Simulation summary

- Mg<sub>8</sub>Cu<sub>2</sub>Zn (Immm): r2SCAN meta-GGA absorption of a small sphere in water (400 to 700 nm) 8.0 μm²/μm³, absorption of a small sphere in water (700 to 1350 nm) 3.2 μm²/μm³
- Hg2GePo4 (I-4): r²SCAN+rVV10 states at Fermi level with spin-orbit coupling 0.07 per eV per atom
- NaCaY(SO<sub>4</sub>)<sub>3</sub> (R3c): r2SCAN meta-GGA electrons per atom (filled shells, Y 4d) 1.1, band centre from the valence band top (filled shells, Y 4d) -4.14 eV, electrons per atom (filled shells, S 3p) 1.2, band centre from the valence band top (filled shells, S 3p) -6.06 eV, electrons per atom (filled shells, O 2p) 4.9, band centre from the valence band top (filled shells, O 2p) -2.72 eV
- ordered CaTe<sub>0.5</sub>Se<sub>0.5</sub> (R-3m): r²SCAN+rVV10 energy above hull 21 meV/atom, cohesive energy 4.52 eV/atom, density 4.14 g/cm³, formation energy with spin-orbit coupling -2.106 eV/atom
- CaYNi<sub>4</sub>P<sub>4</sub> (P4/mmm): r2SCAN meta-GGA states at the Fermi level 0.36 per eV per atom
- Sr<sub>2</sub>Pd<sub>4</sub>CuGa<sub>3</sub> (P-4m2): r2SCAN meta-GGA interband ε2 (0.5 eV) 88, interband ε2 (0.75 eV) 46, interband ε2 (1 eV) 36, interband ε2 (1.25 eV) 22, interband ε2 (1.5 eV) 17, interband ε2 (2 eV) 9.9
- CaC<sub>12</sub> (P6/mmm): r²SCAN+rVV10 reflectance (450 nm) 16 %, reflectance (550 nm) 38 %, reflectance (633 nm) 64 %, reflectance (650 nm) 70 %
- MnIn5Br8 (R3m): r²SCAN+U+rVV10 mean Bader charge (Mn) 1.30 e, mean Bader charge (In) 0.81 e, mean Bader charge (Br) -0.67 e
- AgPdPtO4 (Imma): r2SCAN meta-GGA electrons per atom (filled shells, O 2p) 4.9, band centre from the valence band top (filled shells, O 2p) -4.48 eV
- NaV<sub>3</sub>O<sub>6</sub> (P-1): r²SCAN+U hole mass (at 2° from a) 2.8 m_e, hole mass (at 5° from b) 19 m_e
- Sc<sub>2</sub>TaCo<sub>3</sub> (Cmmm): r2SCAN meta-GGA quadrupole coupling size (Ta) 632 MHz, highest NQR line (Ta) 123 MHz
- MoMn2Pt9 (P4/mmm): r2SCAN meta-GGA states at the Fermi level 0.70 per eV per atom